Calculated properties

Formula & Space group & experimental value & Method & Remark & Calculated band-gap energy [eV] \\
\hline
monoclinic LiIn$_2$Si$_2$N$_5$ & P2$_1$ & - & DFT (r2SCAN) & - & 2.3 \\
trigonal SrMo$_6$Se$_6$ & P$\bar{3}$ & - & hybrid DFT (HSE06) & - & 0.3 \\
monoclinic Rb$_{12}$GaGe$_4$NbS$_{18}$ & Cm & - & hybrid DFT (HSE06) & - & 1.5 \\
orthorhombic neodymium orthoferrite & - & optical gap = 2.06 eV (orthorhombic) & hybrid DFT (HSE06) & 4f levels left out & 3.6 \\
orthorhombic TiP$_2$S$_6$ & Fdd2 & - & DD-r²SCANH & - & 2.8 \\
tetragonal MgSnSb$_2$ & P$\bar{4}$2c & - & r²SCAN+rVV10 & - & 0.1 \\
rhombohedral Cs$_2$KCr$_3$H$_{12}$ & R$\bar{3}$m & - & hybrid DFT (HSE06) & - & 3.3 \\
Ba3LaGaIr2O12 & R3m & - & hybrid DFT (HSE06) & - & 1.7 \\